{"formula": "amorphous Ti0.7Nb0.3O2.15/GaN heterojunction", "xc": "r²SCAN", "remark": "a learned potential made the glass", "dielectric film density [g/cm^3]": 3.27, "optical permittivity of the dielectric": 4.10}
{"formula": "amorphous Nb0.6Al0.4O2.1/4H-SiC heterojunction", "xc": "r²SCAN", "remark": "a learned potential made the glass", "dielectric film density [g/cm^3]": 3.45, "optical permittivity of the dielectric": 3.34}
{"formula": "amorphous Ta0.8Hf0.2O2.4/4H-SiC heterojunction", "xc": "r²SCAN", "remark": "a learned potential made the glass", "dielectric film density [g/cm^3]": 7.21, "optical permittivity of the dielectric": 3.86}
{"formula": "amorphous Sr0.8Hf0.2O1.2 on 4H-SiC", "xc": "r²SCAN", "remark": "a learned potential made the glass", "dielectric film density [g/cm^3]": 5.13, "optical permittivity of the dielectric": 3.30}
{"formula": "amorphous Al0.5Zn0.5O0.91N0.23/GaN heterojunction", "xc": "r²SCAN", "remark": "a learned potential made the glass", "dielectric film density [g/cm^3]": 3.78, "optical permittivity of the dielectric": 3.32}
{"formula": "amorphous Sc0.6B0.4O1.5/GaN heterojunction", "xc": "r²SCAN", "remark": "a learned potential made the glass", "dielectric film density [g/cm^3]": 2.78, "optical permittivity of the dielectric": 3.12}
{"formula": "amorphous Al0.5Hf0.5O1.27N0.32/GaN heterojunction", "xc": "r²SCAN", "remark": "a learned potential made the glass", "dielectric film density [g/cm^3]": 6.58, "optical permittivity of the dielectric": 3.88}
{"formula": "amorphous Hf0.6Ba0.4O1.6/4H-SiC heterojunction", "xc": "r²SCAN", "remark": "a learned potential made the glass", "dielectric film density [g/cm^3]": 6.88, "optical permittivity of the dielectric": 3.47}
{"formula": "amorphous Ga0.9Hf0.1O1.55 on GaN", "xc": "r²SCAN", "remark": "a learned potential made the glass", "dielectric film density [g/cm^3]": 5.55, "optical permittivity of the dielectric": 3.50}
{"formula": "amorphous Sc0.9Ca0.1O1.45/4H-SiC heterojunction", "xc": "r²SCAN", "remark": "a learned potential made the glass", "dielectric film density [g/cm^3]": 3.38, "optical permittivity of the dielectric": 3.85}
{"formula": "amorphous Hf0.8In0.2O1.9/GaN heterojunction", "xc": "r²SCAN", "remark": "a learned potential made the glass", "dielectric film density [g/cm^3]": 8.59, "optical permittivity of the dielectric": 4.12}
{"formula": "amorphous Y0.9Si0.1O1.55/4H-SiC heterojunction", "xc": "r²SCAN", "remark": "a learned potential made the glass", "dielectric film density [g/cm^3]": 4.81, "optical permittivity of the dielectric": 3.65}